Computed values

Within PET-OMat-S (machine-learned potential), rhombohedral ordered Sc2AgIn0.5Al0.5 (space group R-3m) is found to have a single-crystal elastic constant C44 of 27.52 GPa, a polycrystalline Poisson's ratio ν (Hill average) of 0.314, a longitudinal sound speed in the polycrystalline material of 4.685 km s⁻¹, a transverse elastic wave velocity in the polycrystal of 2.438 km s⁻¹ and a Debye characteristic temperature from elastic data of 294.6 K.
Within PBEsol, rhombohedral RbIn2TiCl6 (space group R3) (+1.5% isotropic strain within the (0001) plane) is found to have an electronic DOS in a window of about ±0.2 eV centered on the Fermi energy of 0.687 states/eV per atom, an electron spin polarization in an energy window around E_F of 100 %, a largest local magnetic moment (spin contribution) of 0.869 Bohr magnetons, a ΔE vs. the undeformed cell of 0.969 meV atom⁻¹ and a direction-averaged in-plane stress σ_ip (positive for tension) of 0.281 GPa.
Within rev-vdW-DF2, trigonal InSb4S7 (space group P-3m1) is found to have an electronic DOS in a window of about ±0.4 eV centered on the Fermi energy of 0.243 states/eV per atom.
ε-tellurium(IV) iodide was studied in r2SCAN+D3(BJ), where its harmonic mean of the directional hole effective masses equals 1.483 m0.